Calculated properties

formula & space group & case & theory & average Mössbauer isomer shift (IS) referenced to CaSnO3 or SnO2 [mm/s] \\
\hline
La3InSn3 & C2/m, No. 12 & 119Sn Mössbauer spectrum & DFT (r2SCAN) & 2.00 \\
Ag4Au2Sn3 & C2/m & 119Sn Mössbauer spectrum & DFT (r2SCAN) & 2.19 \\
InSn4Bi & C2/m & 119Sn Mössbauer spectrum & DFT (r2SCAN) & 2.91 \\
Ba2AuGa3Sn4 & P-4m2 & 119Sn Mössbauer spectrum & DFT (r2SCAN) & 2.18 \\
SnPO4 & C2/m, No. 12 & 119Sn Mössbauer spectrum & DFT (r2SCAN) & 2.23 \\
Sr3Ca4Sn3N2 & Cmmm, No. 65 & 119Sn Mössbauer spectrum & DFT (r2SCAN) & 1.97 \\
Y2Sn3 & P4/m, No. 83 & 119Sn Mössbauer spectrum & DFT (r2SCAN) & 2.18 \\
YPtSn4 & Cmcm, No. 63 & 119Sn Mössbauer spectrum & DFT (r2SCAN) & 2.19 \\